Q: What does optB88-vdW give for ScAlNb2O8 (C222) (biaxial ε∥ = +2.4%, (010) plane) (remark: doubtful)?
A: The electron band mass is 0.48 m_0.

Q: What does DFT-LDA give for ordered Ge0.25Si0.75O2 (P2/m) (biaxial ε∥ = +1%, (001) plane)?
A: The electron band mass is 0.43 m_0.

Task: estimate the GGA-PBE result for SnHfSi2O8 (Cmmm).
Answer: electron band mass 0.36 m_0

Q: What does DFT-LDA give for Al6Se5S (Cm) (remark: doubtful)?
A: The electron band mass is 0.43 m_0.

Q: What does GGA-PBEsol give for La2NiO4 (Fmmm) (+2.4% biaxial strain in the (110) plane, other dimensions held) (remark: doubtful: the gap is so narrow that the bands may be inverted)?
A: The electron band mass is 0.56 m_0.

Experiment gives GaZnInO4 (amorphous) at ambient pressure an electron mass of 0.34 m_e.
Task: estimate the PBE+D3(BJ) result for GaZnInO4 (R3m) (pressure: 7.5 GPa).
Answer: electron band mass 0.21 m_0

Q: What does GGA-PBEsol give for a two-dimensional (2D) nanosheet of HAlO2 (uniaxial strain εyy = +1.2%, y in-plane and ⊥ shortest lattice vector)?
A: The electron band mass is 0.66 m_0.

Task: estimate the GGA-PBE result for Ga4SeS3 (P3m1) (+0.75% biaxial strain in the (0001) plane).
Answer: electron band mass 0.17 m_0

Q: What does GGA-PBEsol give for ordered AlSb0.75As0.25 (P-43m)?
A: The electron band mass is 0.17 m_0.

Q: What does GLLB-SC give for 2H-SnS2 (P-3m1) (-0.8% biaxial strain in the (0001) plane)?
A: The electron band mass is 0.42 m_0.

Q: What does GGA-PBE give for potassium strontium vanadate (Pnma) ((100) in-plane biaxial strain of +3%, no out-of-plane cell relaxation) (remark: doubtful)?
A: The electron band mass is 5.00 m_0.

Task: estimate the GGA-PBEsol result for calcium bromide chloride (P2/m) (biaxial ε∥ = +2.4%, (001) plane).
Answer: electron band mass 0.57 m_0